[WC] NaBi [P4/mmm], neutral Na-on-Bi antisite, 32-atom cell, Bi-rich (remark: doubtful: it includes the strain energy of another functional's geometry): defect formation enthalpy ΔH_f = 1.0 eV